Simulation summary

Compound & Space group & Theory & Result \\
\hline
Ba2RhTaO6 & Fm-3m & DFT (r2SCAN) & bulk modulus B0 178 GPa \\
CsTaNbS₄ & Pmm2 & DFT (r2SCAN) & computed energy band gap 0.00 eV \\
Zn₂GaSe₃I & P1 & r²SCAN+rVV10 & total magnetic moment per atom 0.00 μ_B/atom \\
AgAl₅S₈ & P4₃32 & r²SCAN+rVV10 & volume 18.3 Å³/atom \\